DFT results

When W substituting for Co at the Σ3 (112)[1-10] symmetric tilt grain boundary in fluorite CoSi2 (0.96 solute atoms per nm²) is calculated with DFT-r2SCAN, the minimum W-Si distance is 2.46 angstrom, the Bader partial charge on the W solute is -0.08 e and the normal expansion relative to the clean grain boundary is 0.06 angstrom.